{"formula": "(ClO2F)(ClF3)", "sg": "P1", "xc": "diffusion Monte Carlo on cohesion (with LDA's fixed nodes)", "E_coh (DMC) [eV atom⁻¹]": 1.70}
{"formula": "CsPt2ScTe6", "sg": "P-31m", "xc": "r2SCAN+rVV10", "E_f [eV atom⁻¹]": -0.74}
{"formula": "CdGaAlTe4", "sg": "I-4", "xc": "r2SCAN", "ρ_calc [g/cc]": 5.19, "energy relative to competing phases [meV per atom]": 0, "cohesive energy per atom [eV atom⁻¹]": 2.90}
{"formula": "Ag5Ba", "sg": "P6/mmm", "xc": "r2SCAN", "bulk modulus B0 [GPa]": 62}
{"formula": "Na7S13Sb6", "sg": "R-3", "xc": "r2SCAN", "V/N [Å3/atom]": 23.0}
{"formula": "IrPtSiSnY", "sg": "P4/nmm", "xc": "r2SCAN", "E_f [eV atom⁻¹]": -1.07}
{"formula": "NaBiTi2O6", "sg": "R3", "xc": "HSE06", "magnetic moment per atom [μ_B/atom]": 0.00}
{"formula": "CaZn2N2", "sg": "P-3m1", "xc": "HSE06, on r2SCAN's cells", "ΔEg (HSE06) at 1% in-plane tensile strain [meV]": -40}
{"formula": "AlNaO6Pd2", "sg": "C2", "xc": "r2SCAN+rVV10", "ρ_calc [g/cc]": 4.81, "energy relative to competing phases [meV per atom]": -6, "cohesive energy per atom [eV atom⁻¹]": 4.56}
{"formula": "Cu2GeTe2", "sg": "R-3m", "xc": "rev-vdW-DF2", "E_f [eV atom⁻¹]": 0.04}
{"formula": "FeIrMn4", "sg": "P4mm", "xc": "r2SCAN", "magnetic moment per atom [μ_B/atom]": 0.51}
{"formula": "AlBa2ScTe5", "sg": "Cmc2_1", "xc": "r2SCAN+rVV10", "E_f [eV atom⁻¹]": -1.52}